Simulation summary

## In4GeS4 in Pa-3
HSE results
calculated E_g: 2.0 eV

## ordered Mg0.75Cd0.25O in Cm, #8
HSE results
calculated E_g: 3.4 eV

## ordered AgAlSe0.5S1.5 in C2, #5
HSE results
calculated E_g: 2.9 eV

## YTh3 in C2/m
r2SCAN+rVV10 results
calculated E_g: 0.0 eV

## NbSr5N5 in Pbcm, #57, start: r²SCAN
GW (G₀W₀@r2SCAN) results
calculated E_g: 2.2 eV

## MgAg2GeO4 in I-4, #82
HSE results
calculated E_g: 2.0 eV

## ZrSnTe4 in Cmc21
HSE results
calculated E_g: 0.5 eV

## Ti3SnO8 in P2
HSE results
calculated E_g: 4.0 eV